At the LAK on r2SCAN geometries level, a Ga atom (neighbours O at 1.76, 1.82 and 1.94 Å; H at 1.72 Å; nearest metal Zn at 3.03 Å; 1.72 Å from the defect) at an O vacancy holding one H (charge +1; as H on metal; the missing O was bonded to 1 In and 2 Ga; nearest metals Ga at 1.8 Å, Ga at 1.8 Å, In at 2.2 Å, Zn at 3.4 Å and In at 3.4 Å) in amorphous InGaZnO4 of low density (5.53 g/cm³) (remark: such values missed their lab check; a learned potential made the glass) shows a ⁷¹Ga quadrupolar coupling constant C_Q of -30.2 MHz and a η_Q of 0.78.